{"formula": "monoclinic Ga2O3", "case": "substitutional beryllium impurity at the gallium site next to a substitutional carbon impurity at the oxygen site, charge 0, spin 1/2, on the Ga site with 4 O at a mean 1.84 Å and the O site with 3 Ga at a mean 1.87 Å, about C1 symmetry, nucleus: Be with 3 O at 1.61 to 1.67 Å, part of the defect, 2.35 Å from the atom with the most spin", "xc": "HSE06", "remark": "this charge is never the stable one", "⁹Be Fermi contact parameter [MHz]": -2.91, "axial hyperfine constant (A∥ − a_iso)/2 of the ⁹Be nucleus [MHz]": -1.69, "⁹Be quadrupole coupling constant [MHz]": 1.68, "nuclear quadrupole coupling asymmetry η": 0.19, "site spin magnetisation (Voronoi-cell integration) [electrons]": 0.071, "s-orbital spin population in the atom's PAW sphere [electrons]": 0.002}
{"formula": "wurtzite GaN", "sg": "P63mc", "case": "substitutional manganese impurity at the gallium site next to an interstitial beryllium atom, charge +2, spin 2, about Cs symmetry, nucleus: Be with 3 N at 1.64 to 1.68 Å and 6 Ga at 2.24 to 2.61 Å, part of the defect, 3.84 Å from the atom with the most spin", "xc": "PBEsol on HSE06 geometries", "⁹Be Fermi contact parameter [MHz]": -1.50, "axial hyperfine constant (A∥ − a_iso)/2 of the ⁹Be nucleus [MHz]": -0.25, "⁹Be quadrupole coupling constant [MHz]": 1.72, "site spin magnetisation (Voronoi-cell integration) [electrons]": 0.016}
{"formula": "C", "sg": "Fd-3m", "case": "beryllium at a substitutional site next to magnesium at a substitutional site, charge 0, spin 1, about C3v symmetry, nucleus: Be with 6 C at 1.63 to 1.89 Å and 1 Mg at 1.90 Å, part of the defect, 3.47 Å from the atom with the most spin", "xc": "HSE06", "⁹Be Fermi contact parameter [MHz]": 0.59, "axial hyperfine constant (A∥ − a_iso)/2 of the ⁹Be nucleus [MHz]": -0.12, "⁹Be quadrupole coupling constant [MHz]": 1.91, "nuclear quadrupole coupling asymmetry η": 0.00, "site spin magnetisation (Voronoi-cell integration) [electrons]": 0.004, "s-orbital spin population in the atom's PAW sphere [electrons]": -0.001}